Calculated properties

a-InGaZnO4 at a low density of 4.75 g/cm³, O atom (bonded to 2 In and 2 Zn; 2.88 Å from the defect) at an O vacancy holding one H (charge -1; as H on metal; the missing O was bonded to 1 In and 3 Zn; nearest metals Zn at 1.7 Å, In at 2.0 Å, Zn at 2.3 Å, Zn at 3.1 Å and Zn at 3.2 Å) by LAK on r²SCAN geometries (remark: such values missed their lab check; a learned potential made the glass; it may ionize in a larger cell; metals trap two of the electrons, and in HSE06 such forms are almost never as stable as charge +1) -> quadrupole coupling C_Q of ¹⁷O 2.88 MHz